Computed values

Calculations on Rh2PtCu3 (Amm2, No. 38) with PET-MAD-S 1.6 (machine-learned potential) yield a B0 of 187 GPa. With hybrid DFT (HSE06), we obtain for Nb2V3Al (R-3m) a B0 of 189 GPa. With DFT-PBEsol, we obtain for Mg3BN3 (P4/mmm, No. 123) a B0 of 119 GPa. With PET-OMat-S (machine-learned potential), we obtain for Ta2NbCN2 (Pm, No. 6) a B0 of 284 GPa.